Calculated properties

Compound; Space group; Functional; Result
tetragonal SnAg₉Mg₂; P4/mmm; r2SCAN; "width of hyperbolic range 0.00 eV; mean interband ε2 from 800 to 2500 nm 38"
La2Rh6Sb; C2/m; r2SCAN; "elastic constant (C11) 230 GPa; elastic constant (C12) 115 GPa; elastic constant (C13) 109 GPa; elastic constant (C22) 227 GPa; elastic constant (C23) 101 GPa; elastic constant (C33) 195 GPa"